Calculations on TlCdPaBr₆ [P3̄1c, No. 163] with r²SCAN+rVV10 yield a mean net atomic charge of Tl from Bader analysis of 0.69 e, a mean net atomic charge of Cd from Bader analysis of 0.79 e, a mean net atomic charge of Pa from Bader analysis of 2.25 e and a mean net atomic charge of Br from Bader analysis of -0.62 e. Calculations on Sc₆AuZn₅ [Cmmm, No. 65] with r²SCAN yield a CIELAB lightness L* of 74, an a* value of 0.00, a CIELAB b* (+ yellow, − blue) of 3 and a CIELAB chroma C* of 3. With r²SCAN+U shifted to the HSE06 gap, we obtain for Ba₂Ti₆O₁₃ [C2/m, No. 12] a static index of refraction (electronic only) of 2.48, an ε∞ of 6.14, a n(589 nm) of 2.04, an optical birefringence (λ → ∞) of 0.405, a birefringence at 589 nm of 1.179 and a lowest photon energy with direct absorption coefficient α_dir ≥ 1 μm⁻¹ of 1.47 eV. With r²SCAN, we obtain for Tb₄Ni₁₃C₄ [Cmmm, No. 65] a partial DOS of Tb 5d states at EF per eV and Tb atom of 0.25, a partial DOS of Ni 3d states at EF per eV and Ni atom of 0.52 and a partial DOS of C 2p states at EF per eV and C atom of 0.24.